Calculations on the As self-interstitial in chalcopyrite zinc germanium arsenide with r²SCAN with HSE06 band edges yield a unpaired electrons (charge +1) of 0.00, a unpaired electrons (charge 0) of 1 and a unpaired electrons (charge -1) of 0.00.
With HSE06, we obtain for a Mg antisite on the Sn site in Ag2MgSnS4 (space group I-4) a transition level above valence band (+1/0) of 0.31 eV, a transition level below conduction band (+1/0) of 1.62 eV, a transition level above valence band (0/-1) of 0.47 eV, a transition level below conduction band (0/-1) of 1.46 eV, a transition level above valence band (-1/-2) of 0.88 eV and a transition level below conduction band (-1/-2) of 1.05 eV.
Calculations on Si incorporated on the Al sublattice in orthorhombic perovskite scandium aluminate with DD-RSH-CAM (remark: further charges may be stable) yield a transition level above valence band (+1/0) of 7.34 eV, a transition level below conduction band (+1/0) of 0.90 eV, a transition level above valence band (0/-1) of 8.06 eV and a transition level below conduction band (0/-1) of 0.18 eV.
Calculations on dilute N incorporated on the O sublattice in Sr2Cr3As2O2 (space group I4/mmm) with r2SCAN (remark: with a chemical potential of -4.41 eV for the replaced atom) yield a heat of solution from its element of -0.55 eV.